Computed values

DFT-HSE06 gives a nearest-neighbor H_i–Te_P pair in GaP (charge +1, spin 1/2, about Cs symmetry, nucleus: Ga with 4 P at 2.36 to 2.62 Å, with the most spin) (remark: this charge is never the stable one) a N↑ − N↓ in the atom's Voronoi cell of 0.257 electrons, an integrated s spin density inside the atomic PAW sphere of 0.079 electrons, a p-projected spin magnetization within the atom's PAW sphere of 0.158 electrons and a d-projected spin magnetization within the atom's PAW sphere of 0.003 electrons.